Task: estimate the r2SCAN+rVV10 result for the reaction O-H* + TiCp(NMe2)3 → O-Ti(C5H5)(NMe2)2* + HNMe2 (first ligand exchange) on α-cristobalite SiO2(101) with a single-silanol density of 4.9 nm⁻² (cell area 1.63 nm²).
Answer: calculated energy gap of the unreacted thin slab including surface states 6.71 eV and calculated final-state band gap Eg of the thin slab (with surface states, without any gas-phase product) 3.04 eV

Q: What does HSE06-D3(BJ)//r2SCAN+rVV10 give for the etch step (*Si)2(*SiH)Si• + XeF2(g) → (*Si)2(*SiH)SiF + XeF(g) (the dangling bond taking F from XeF2) on H-Si(100) surface (2×1, 1 H on each dimer atom) (cell area 1.18 nm²) (remark: its k-points omit Γ, so the gap may be too wide)?
A: The calculated E_gap (thin slab, incl. surface states, before reaction) is 1.47 eV, the vacuum-aligned HOMO level of the starting slab is -5.29 eV and the position of the slab's lowest empty level prior to reaction, with the vacuum level set to zero is -3.82 eV.